formula & system & method & remark & ⁷¹Ga C_Q [MHz] \\
\hline
reduced-density amorphous InGaZnO$_4$ (ρ = 5.53 g cm⁻³) & Ga atom (bonded to 4 O; to 5 O without the defect; 2.44 Å from the defect) at interstitial H (charge -1; as a hydroxyl; nearest metals Ga at 2.3 Å, Ga at 2.4 Å, Ga at 3.0 Å, Ga at 3.0 Å and Ga at 3.1 Å) & LAK on r2SCAN geometries & such values missed their lab check; a learned potential made the glass; metals trap two of the electrons, and in HSE06 such forms are almost never as stable as charge +1; includes a lasting rearrangement of the glass; the sign means little, as η is near 1 & 24.8 \\